First-principles data

gaseous HfCl3(Me-amd), name: trichloro(N,N'-dimethylacetamidinato)hafnium by ωB97X-D3(BJ) → minimum center–ligand bond length r(Hf–Cl) 2.344 Å, center-to-ligand d$_{max}$(Hf–Cl) 2.375 Å, minimum center–ligand bond length r(Hf–N) 2.157 Å, center-to-ligand d$_{max}$(Hf–N) 2.203 Å, smallest angle subtended at hafnium by two bonded chlorine atoms 101 degrees, largest Cl–Hf–Cl bond angle 113 degrees
gaseous HfCl3(StBu)⁻, doublet, anion of: (tert-butanethiolato)trichlorohafnium by ωB97X-D3(BJ) → minimum center–ligand bond length r(Hf–Cl) 2.423 Å, center-to-ligand d$_{max}$(Hf–Cl) 2.434 Å, distance between Hf and S 2.434 Å, smallest angle subtended at hafnium by two bonded chlorine atoms 100 degrees, largest Cl–Hf–Cl bond angle 129 degrees, smallest angle between Hf–Cl and Hf–S bonds at the same Hf atom 101 degrees
gaseous HfCl4(PMe3)⁺, doublet, cation of: tetrachloro(trimethylphosphine)hafnium by ωB97X-D3(BJ) → minimum center–ligand bond length r(Hf–Cl) 2.289 Å, center-to-ligand d$_{max}$(Hf–Cl) 2.328 Å, distance between Hf and P 3.358 Å, smallest angle subtended at hafnium by two bonded chlorine atoms 107 degrees, largest Cl–Hf–Cl bond angle 111 degrees, smallest angle between Hf–Cl and Hf–P bonds at the same Hf atom 68 degrees
gaseous HfCl3(acac), acac: acetylacetonato by PBE0-D3(BJ) → shortest Hf–Cl bond distance between the central atom and a ligand 2.334 Å, longest hafnium-chlorine distance from centre to ligand 2.358 Å, shortest Hf–O bond distance between the central atom and a ligand 2.047 Å, longest hafnium-oxygen distance from centre to ligand 2.115 Å, intrinsic atomic orbital (IAO) charge of the central Hf atom 1.37 e, Bader charge of the central Hf atom 2.57 e
gaseous HfCl4(PH3) by PBE0-D3(BJ) → shortest Hf–Cl bond distance between the central atom and a ligand 2.324 Å, longest hafnium-chlorine distance from centre to ligand 2.336 Å, Hf-P internuclear separation (center-ligand) 2.849 Å, intrinsic atomic orbital (IAO) charge of the central Hf atom 1.15 e, Bader charge of the central Hf atom 2.43 e
gaseous HfCl3(OH)⁺, doublet, cation of: trichloro(hydroxo)hafnium by ωB97X-D3(BJ) → minimum center–ligand bond length r(Hf–Cl) 2.283 Å, center-to-ligand d$_{max}$(Hf–Cl) 2.414 Å, distance between Hf and O 1.857 Å, smallest angle subtended at hafnium by two bonded chlorine atoms 67 degrees, largest Cl–Hf–Cl bond angle 117 degrees, angle subtended at Hf by Cl and O 116 degrees
gaseous Hf(CH2Ph)Cl3⁺, doublet, rearranged, cation of: (benzyl)trichlorohafnium by ωB97X-D3(BJ) → distance between the closest pair of hafnium and chlorine atoms 2.303 Å
gaseous HfCl3(NCO)⁺, doublet, cation of: trichloro(isocyanato)hafnium by ωB97X-D3(BJ) → minimum center–ligand bond length r(Hf–Cl) 2.277 Å, center-to-ligand d$_{max}$(Hf–Cl) 2.282 Å, distance between Hf and N 2.216 Å, smallest angle subtended at hafnium by two bonded chlorine atoms 114 degrees, largest Cl–Hf–Cl bond angle 115 degrees, smallest angle between Hf–Cl and Hf–N bonds at the same Hf atom 95 degrees